DFT results

crystal, system, theory, remark, "change in ionisation energy from the bare film (from the bulk band edge, mean of both faces) [eV]"
isolated slab with 8 metal-atom layers built from bulk antipolar Pbca Hf0.5Zr0.5O2 in the (210) orientation, "indexed with a = 10.0 Å, b = 5.2 Å, c = 5.1 Å, alternating Hf/Zr layers, coverage of 3 H2O per 73 Å² surface cell on each side", one-shot HSE06 on r2SCAN+rVV10 orbitals and geometries, not checked against measurements; sensitive to the arrangement of H, 0.35
isolated slab with 2 metal-atom layers built from bulk P42/nmc ZrO2 in the (001) orientation, "planes indexed using lattice constants 3.6, 3.6, 5.2 Å, after adsorption of 2 H2O on each face of the 26 Å² cell", one-shot HSE06 on r2SCAN+rVV10 orbitals and geometries, not checked against measurements; it may have no barrier to the lower form; sensitive to the arrangement of H; only metastable, -1.66